Computed values

Calculations on interstitial H atom in the vicinity of the a-Al2O3/a-Si3N4 interface (4.6 Å deep in the amorphous Al2O3 measured from interface #1, number of bonds: 1 to O for charge +1 e, 1 to Al for charge -1 e) with TASK (remark: one site in one model; a metastable level in HSE06; the H stays a proton, with its electrons on the stack's own atoms; its depth differs with its charge; the same calculation in HSE06 missed its lab check) yield a thermodynamic transition level ε(+1/0) relative to the valence band maximum of amorphous Si3N4 of 2.17 eV.
Calculations on carbon interstitial close to the SiO2/Si3N4 interface (1.3 Å into the amorphous SiO2 from interface 2, bonded to 1 N + 1 O + 1 Si at charge +2, bonded to 1 O + 2 Si at charge -2) with HISS (remark: one site in one model; one charge is only metastable; the defect moves or rebonds away from this site; its depth differs with its charge; the same calculation in HSE06 missed its lab check) yield a thermodynamic transition level ε(+1/0) relative to the valence band maximum of amorphous Si3N4 of -0.17 eV.